the gas-phase reaction GaMe2(OiPr) + H2O → GaMe2(OH) + iPrOH by CCSD(T)//PBE0-D3(BJ) (remark: not checked against measurements; the saddle lies below the separated products; the reactants first form a complex; the barrier from the reactants' complex may be much higher) → ΔH‡ (298 K), one step, relative to separated reactants -36.3 kJ/mol